Q: What does r2SCAN+rVV10 give for GeIBr [Pnma]?
A: The ε(0) is 52.8.

Task: estimate the r2SCAN meta-GGA result for TlAuHfTe$_3$ [P2$_1$/m].
Answer: ε(0) 27.1

Q: What does r2SCAN meta-GGA give for zinc hexafluorostannate [R$\bar{3}$]?
A: The ε(0) is 5.9.

Task: estimate the DFT (PBEsol) result for TaO2(ClO2) [P21].
Answer: ε(0) 31.1

Task: estimate the r2SCAN+rVV10 result for zirconium chloride [C2/m].
Answer: ε(0) 7.5

Q: What does r2SCAN+rVV10 give for Rb3BAs2 [C2/c]?
A: The ε(0) is 7.8.

Task: estimate the r2SCAN meta-GGA result for Nb3O7Cl [Pnma].
Answer: ε(0) 54.8

Task: estimate the r2SCAN meta-GGA result for KNa(N3)2 [P4/nbm].
Answer: ε(0) 6.5

Task: estimate the r2SCAN meta-GGA result for HoAl3(BO3)4 [R32].
Answer: ε(0) 10.1

Q: What does r2SCAN meta-GGA give for KLuInF$_7$ [Amm2]?
A: The ε(0) is 9.4.

Q: What does HSE06 hybrid DFT give for calcium dioxide [C2/c]?
A: The ε(0) is 8.4.

Q: What does r2SCAN+rVV10 give for α-anhydrous beryllium sulfate?
A: The ε(0) is 4.3.

Q: What does HSE06 hybrid DFT give for Na$_4$WO$_5$ [P$\bar{1}$]?
A: The ε(0) is 13.3.

Task: estimate the r2SCAN meta-GGA result for NbP$_3$O$_{10}$ [P2$_1$/c].
Answer: ε(0) 5.8

Q: What does r2SCAN meta-GGA give for Mo$_3$Te$_2$O$_{15}$ [Cc]?
A: The ε(0) is 20.4.

In the lab, YTiNbO6 (Pbcn) shows a static permittivity of 19 (ceramic, at 8.2 GHz).
Task: estimate the DFT-LDA result for YTiNbO$_6$ [P2$_1$/c].
Answer: ε(0) 44.9